MgIn3 (Pm-3m): calculated and measured properties

Lattice constant a: lab: 4.6 Å (L1_2 (AuCu3 type)) | calculated: LDA 4.51 Å; PBE 4.662 Å; r2SCAN 4.593 Å; PBEsol 4.568 Å